Crystal, Symmetry, Case, Theory, Remark, Result
CuAg5As2S8, C2, -, DFT-r2SCAN, -, volume 21.7 Å³/atom
CeLuK2F8, P4/mmm, -, DFT-r2SCAN, doubtful: it includes the strain energy of another functional's geometry, energy of formation -3.88 eV/atom
Sc2MnTeO8, Cmmm, spins alternating (010) planes, DFT-r2SCAN, -, density 4.918 g/cm³; mean distance to the nearest neighbour 1.926 Å
Hf3Te2, I4/mmm, +1.5% uniaxial strain along [100], r²SCAN+D3(BJ), -, "density of states within about 0.2 eV of the Fermi level 0.400 states/eV per atom; energy relative to the unstrained cell 1.546 meV/atom; uniaxial stress, positive in tension 1.523 GPa"
MnNi2, P21/m, +3% uniaxial strain along [100], DFT-r2SCAN, doubtful, volume 11.5 Å³/atom
Ti3AuIn2, P4/mmm, -, SOGGA, without LO-TO splitting, top optical phonon 246 cm-1
NiCu5, P2/m, -, EAM (force field), -, volume 11.7 Å³/atom
Hf4SnS9Te, P3m1, -, HSE06+D3(BJ), -, calculated band gap 0.00 eV
Si2Ge3C, P3m1, -, MACE-MPA-0 (machine-learned potential), -, volume 18.5 Å³/atom
CsMg3CdAs3, Pmm2, -, DFT-PBEsol, without LO-TO splitting, top optical phonon 299 cm-1
Mg2Zn3S2Se3, Imm2, -, DFT-PBEsol, -, hole mass (harmonic mean over directions) 0.467 m_e
CrMo3, Fm-3m, at 5 GPa, WC, doubtful, mean Fermi velocity 3.629 10⁵ m/s
UReB3, P63/mmc, "+2.4% uniaxial strain along [11-20], other dimensions held", DFT-PBEsol, -, calculated band gap 0.00 eV
Cr5Se4, I4/m, -, BEEF-vdW, -, calculated band gap 0.00 eV
Mn4AuAl5, P4/mmm, -, DFT (LDA), -, net moment 0.83 μB/atom
Al2Ti2O7, C2/c, "+2.25% uniaxial strain along [001], other dimensions held", rigid-ion Morse (force field), -, "energy relative to the unstrained cell 4.465 meV/atom; uniaxial stress, positive in tension 5.204 GPa"